Q: What does HSE06 on r2SCAN geometries give for a Zn atom (bonded to 4 O; 3.52 Å from the defect) at an O vacancy holding one H (charge +1; as H on metal; the missing O was bonded to 1 Ga and 2 Zn; nearest metals Ga at 1.7 Å, Zn at 2.0 Å, Zn at 2.1 Å, Ga at 3.0 Å and Zn at 3.4 Å) in amorphous Ga-Zn oxide (Ga:Zn = 1:2) (remark: such values missed their lab check; a learned potential made the glass)?
A: The electric quadrupole interaction constant C_Q(⁶⁷Zn) is 22.5 MHz.